Simulation summary

gallium oxide (space group P63/mmc, hexagonal); PBEsol+D3(BJ) (remark: doubtful: it includes the strain energy of another functional's geometry); energy difference ΔE with respect to the C2/m phase 46.67 meV per atom
LiO (space group P-6m2); WC; energy difference ΔE with respect to the C2/m phase -6.28 meV per atom
aluminum niobate (space group F-43m, cubic); DFT-LDA (remark: doubtful: it includes the strain energy of another functional's geometry); energy difference ΔE with respect to the C2/m phase 195.1 meV per atom
In2S3 (space group C2/c); PET-OMat-S+D3(BJ) (machine-learned potential); energy difference ΔE with respect to the C2/m phase 53.37 meV per atom
CsBeAs (space group P63/mmc, hexagonal); HSE06 hybrid DFT (remark: doubtful: it includes the strain energy of another functional's geometry); energy difference ΔE with respect to the C2/m phase 113.3 meV per atom
SiSSe (space group Cmmm); rev-vdW-DF2; energy difference ΔE with respect to the C2/m phase -2.09 meV per atom